{"compound": "LiH3O2", "space_group": "No. 12", "method": "r²SCAN-L", "directionally averaged hole effective mass (harmonic mean) [m0]": 3.498}
{"compound": "L21 MnPd2In", "system": "(001) in-plane biaxial strain of +2%", "method": "hybrid DFT (HSE06)", "calculated band gap [eV]": 0.0}
{"compound": "Ti3Ta7", "space_group": "No. 12", "method": "DFT (PBEsol)", "electronic DOS in a window of about ±0.2 eV centered on the Fermi energy [states/eV per atom]": 1.682}
{"compound": "Pb6CdSnTe8", "space_group": "No. 10", "method": "HSEsol", "calculated band gap [eV]": 0.6}